Calculated properties

Q: What does r2SCAN-D4//ωB97X-D3(BJ) give for the vapor-phase elimination of atomic H from AlH2I to give AlHI (remark: not checked against measurements)?
A: The bond dissociation energy at 0 K is 3.31 eV.

Q: What does HSE06 on r2SCAN geometries give for slip by 1/3[-1-123] on (11-22) in cadmium sulfide (CdS) (space group #186) (between atomic planes 1.34 Å apart) (remark: not checked against measurements)?
A: The unstable stacking fault energy γ_usf with relaxation only normal to the slip plane is 923 mJ/m².